Calculated properties

Within mBJ, InAlS2 [Cc] (on the lattice of InAlSe2) is found to have a theoretical energy band gap of 1.94 eV.
intermetallic IrNi [No. 166] was studied in PBEsol+DMFT, where its theoretical energy band gap equals 0.00 eV.